DFT results

Formula & Symmetry & Method & Remark & Result \\
\hline
Fe3Cr3O8 & R-3m & r2SCAN+U & - & bipolar splitting 0.08 eV \\
monoclinic Ca$_{2}$FeO$_{4}$ & P2$_{1}$/c & r2SCAN+U & the magnetic order is undecided & maximum on-site magnetic moment 3.37 μ_B; magnetic polarization J 0.56 T; FM stabilisation energy against the most favourable competing order 0.0 meV per magnetic atom \\